{"compound": "SnZnSSe", "system": "Cd incorporated on the Zn sublattice in a sheet, 1 of 9 replaced", "method": "HSE12s", "remark": "doubtful", "VBM depth below vacuum [eV]": 6.28}
{"compound": "KAsF6", "space_group": "C2/m", "system": "(010)-oriented surface, thickness t = 3.8 Å", "method": "LDA", "CBM depth below vacuum [eV]": 3.56}
{"compound": "Zr6RuPt2Si6", "space_group": "Immm", "method": "PET-OMAD-S (machine-learned potential)", "polycrystalline shear wave velocity [km/s]": 3.356, "θ_D^el [K]": 435.6}
{"compound": "KPuCO5", "space_group": "P6_3/mmc", "system": "neutral K vacancy, 48 atoms/cell", "method": "PBEsol", "average outward breathing displacement of the defect's nearest neighbours [Å]": 0.070, "max. displacement of host atoms [Å]": 0.086}
{"compound": "Rh3IrGe4", "space_group": "Pm", "system": "neutral interstitial Ir, 32-site supercell, all Δμ = 0 relative to the elemental phases", "method": "PBEsol", "energy of formation [eV]": 2.49}
{"compound": "perovskite KTaO3", "system": "Al incorporated on the Ta sublattice, 1 of 8 replaced", "method": "r²SCAN", "lattice parameter a [Å]": 3.977, "average nearest-neighbor distance at the 6-coordinate dopant site [Å]": 1.976, "relative change in volume per atom [%]": -1.021}
{"compound": "TlInZrBr6", "space_group": "R3", "method": "optB88-vdW", "highest zone-center phonon frequency of the computed cell [1/cm]": 221.5, "enthalpy of mixing ΔH_mix from the R-3 end members Tl2ZrBr6 and In2ZrBr6 [meV atom⁻¹]": 0.087}
{"compound": "Hf4VN4", "space_group": "I4/m", "system": "(100)-oriented surface, thickness t = 13.8 Å", "method": "PET-OMat-S (machine-learned potential)", "surface formation energy [J m⁻²]": 1.64}
{"compound": "YIrZn", "space_group": "Cmcm", "system": "(100)-oriented surface, thickness t = 6.2 Å", "method": "LDA", "remark": "doubtful: it includes the strain energy of another functional's geometry", "surface formation energy [J m⁻²]": 1.93}
{"compound": "Y2PdAg", "space_group": "P4/mmm", "system": "neutral Pd antisite on the Y site, 32-site supercell, all Δμ = 0 relative to the elemental phases", "method": "HSE06", "remark": "doubtful: it includes the strain energy of another functional's geometry", "energy of formation [eV]": -0.01}
{"compound": "SrCoAsO6", "space_group": "P312", "system": "(11-20) surface, 7.3 Å film", "method": "PBEsol", "surface formation energy [J m⁻²]": 0.82}
{"compound": "Cs2GeCl5Br", "space_group": "I4mm", "system": "(100)-oriented surface, thickness t = 14.7 Å", "method": "LDA", "calculated E_g^dir [eV]": 1.858}
{"compound": "Zn3Al", "space_group": "P4/mmm", "method": "r²SCAN", "average DOS within approximately ±0.2 eV of the Fermi level [states/eV per atom]": 0.292}
{"compound": "Ti3Nb3Ge2Si", "space_group": "P-62m", "system": "(10-10) surface, 17.7 Å film", "method": "r²SCAN+SOC", "surface formation energy [J m⁻²]": 2.29}
{"compound": "CaNiSi3", "space_group": "I4mm", "system": "neutral Si vacancy (5-fold site), 25-site supercell, all Δμ = 0 relative to the elemental phases", "method": "PET-OMat-S (machine-learned potential)", "energy of formation [eV]": 1.45}
{"compound": "KInSbH", "space_group": "R3m", "system": "(11-20)-oriented surface, thickness t = 11.3 Å", "method": "PBEsol", "VBM depth below vacuum [eV]": 3.95}
{"compound": "B11 TiAu", "space_group": "P4/nmm", "system": "Re incorporated on the Ti sublattice, 1 of 16 replaced", "method": "r²SCAN", "average DOS within approximately ±0.4 eV of the Fermi level [states/eV per atom]": 0.578}
{"compound": "TiBr2I", "space_group": "Amm2", "system": "neutral Br vacancy (site 2 of 3), 32-site supercell, all Δμ = 0 relative to the elemental phases", "method": "r²SCAN", "remark": "doubtful: it includes the strain energy of another functional's geometry", "energy of formation [eV]": 2.92}
{"compound": "Rh8Co", "space_group": "I4/mmm", "system": "(001)-oriented surface, thickness t = 5.6 Å", "method": "HSE06", "remark": "not the ground state; doubtful: the run may have ended in a false, metastable or unconverged electronic or spin state", "magnetization M [μ_B/atom]": 1.01}
{"compound": "LaPdGeN", "space_group": "P4/nmm", "method": "r²SCAN", "average DOS within approximately ±0.4 eV of the Fermi level [states/eV per atom]": 0.364}
{"compound": "In5GaP4As2", "space_group": "P3m1", "system": "neutral O at an interstitial site, 36-site supercell, all Δμ = 0 relative to the elemental phases", "method": "PBEsol", "energy of formation [eV]": -1.48}
{"compound": "HfTi3Si4", "space_group": "Pmc2_1", "method": "optB88-vdW", "average DOS within approximately ±0.4 eV of the Fermi level [states/eV per atom]": 0.394}
{"compound": "CuGe2P3", "space_group": "Cc", "system": "B substituting for Ge (site 1 of 2), 1 in 12", "measured": "undoped CuGe2P3 (phase not stated): band gap = 0.9 eV (298 K)", "method": "HSE06", "calculated largest energy gap near the Fermi level [eV]": 0.588, "calculated electronic gap between occupied and empty levels [eV]": 0.000}
{"compound": "CuAgSi4P6", "space_group": "Cm", "method": "SOGGA", "K_0 [GPa]": 103}